Simulation summary

We ran r²SCAN on Sr2Ni4BiSb3 (P-4m2) and found that its permittivity at 633 nm (ε1) is -2.7 and its permittivity at 633 nm (ε2) is 8.5.
We ran r²SCAN on Pd4SbAs (Cmc21) and found that its permittivity at 633 nm (ε1) is -5.5 and its permittivity at 633 nm (ε2) is 19.